Task: estimate the HSE06-D3(BJ)//r²SCAN+rVV10 result for the reaction Ta(NMe2)5 → Ta(NMe2)4* + NMe2* (with further changes of bonds; Ta(NMe2)5 = pentakis(dimethylamido)tantalum) on Cu₂O(100) with 5.6 bridging OH/nm² (model of native copper oxide) (1.43 nm² surface unit cell) (remark: not checked against measurements; other bonds change too).
Answer: E(adsorbed products) − E(separated reactants), with the surface annealed -2.14 eV

Task: estimate the r²SCAN+rVV10 result for the reaction O-H* + O-SiCl3* → (O)2SiCl2* + HCl (later ligand exchange; following O-H* + SiCl4 → O-SiCl3* + HCl; the grafted Si is bonded to one O of the surface) on hydroxylated α-Al2O3(0001), with 15.3 bridging OH per nm² (1.37 nm² cell) (remark: not checked against measurements).
Answer: energy change of reaction, final state = separated products 0.91 eV, energy change of reaction to the separated products at the most favorable site identified 0.60 eV, E_rxn, adsorbed final state, no desorption 0.38 eV and energy needed to release the adsorbed product into the gas phase 0.54 eV

Task: estimate the r²SCAN+rVV10//rev-vdW-DF2 result for the reaction CH3NCH* → CH3NC* + H* on Al-terminated RuAl(100) (remark: not checked against measurements).
Answer: reaction energy with each species adsorbed separately 0.96 eV

Task: estimate the r²SCAN+rVV10//rev-vdW-DF2 result for the reaction Ti(N(CH3)2)(Cp)* → Ti(Cp)* + N(CH3)2* on Al-terminated γ-TiAl(110) (remark: this method puts whole depositions too far uphill; the energy of spin polarization is rev-vdW-DF2's; the slab's lower magnetic state isn't used).
Answer: reaction energy with each species adsorbed separately 0.22 eV

Q: What does optB88-vdW//rev-vdW-DF2 give for the reaction CHNH2* → CNH2* + H* on Si-terminated ZrSi2(021) (axes c < a < b) (remark: not checked against measurements)?
A: The reaction energy with each species adsorbed separately is 0.27 eV.

Task: estimate the RPBE//rev-vdW-DF2 result for the fragmentation of adsorbed SiIN(CH₃)₂ into N(CH₃)₂ and SiI adspecies on Si-terminated TaSi₂(101̄2) (remark: not checked against measurements).
Answer: reaction energy with each species adsorbed separately -0.28 eV

Task: estimate the r²SCAN+rVV10 result for the reaction MoO2Cl2 → MoO2Cl* + Cl* at a full inhibitor layer of 3-hexyne (bound by hexyne → C6H9* + ½ H2; 3.4 per nm²) on bare W(110) surface (1.48 nm² surface unit cell) (remark: not checked against measurements).
Answer: ΔE_rxn (separated reactants → adsorbed products) -1.90 eV

Task: estimate the rev-vdW-DF2//r²SCAN+rVV10 result for the reaction SiH3(NiPr2) → SiH3* + NiPr2* (dissociative adsorption) on bare Ru(0001) surface (surface cell area 1.01 nm²) (remark: not checked against measurements; other bonds change too).
Answer: E(product) − E(separated reactants) -2.63 eV

Q: What does RPBE//r²SCAN+rVV10 give for the reaction C2H5* → H* + C2H4(g) (β-hydride elimination; the group's β H atom goes to a surface Ga atom that is two bonds from its site) at two bonded surface atoms (Ga-C2H5 and bare As) on otherwise clean GaAs(111)A-2×2 (surface cell area 1.66 nm²) (remark: not checked against measurements)?
A: The energy change of reaction, final state = separated products is 1.02 eV, the E_rxn, adsorbed final state, no desorption is 1.13 eV and the energy needed to release the adsorbed product into the gas phase is -0.11 eV.

Task: estimate the rev-vdW-DF2 result for dissociation of adsorbed cyclo[C(CCH)CCHCHCH] into cyclo[C(CCH)CCCHCH]* and H* on Ir(211) (remark: not checked against measurements).
Answer: reaction energy with each species adsorbed separately 0.48 eV

Q: What does RPBE//rev-vdW-DF2 give for the reaction Rh(Me-amd)* → Rh* + Me-amd* on Al/Rh-terminated RhAl(110) (Me-amd: N,N'-dimethylacetamidinate) (remark: this method puts whole depositions too far uphill)?
A: The reaction energy with each species adsorbed separately is -0.28 eV.

Q: What does r²SCAN+rVV10//rev-vdW-DF2 give for the reaction Mo(N(CH3)2)2* → Mo(N(CH3)2)* + N(CH3)2* on Si-terminated tetragonal MoSi2(112) (remark: this method puts whole depositions too far uphill)?
A: The reaction energy with each species adsorbed separately is 0.30 eV.